- GaAlW2O8 (Cm): r2SCAN mean atomic volume 10.2 Å3/atom